Calculated properties

monoclinic hafnium oxide, magnesium dopant on a hafnium site, net spin 1 μB at charge +1 and 0 μB at charge 0; r2SCAN (remark: the same atoms are lower as another defect); generalized coordinate change ΔQ, charge states +1/0 2.73 amu^½ Å; peak atomic displacement for the +1/0 charge-state pair 0.17 angstrom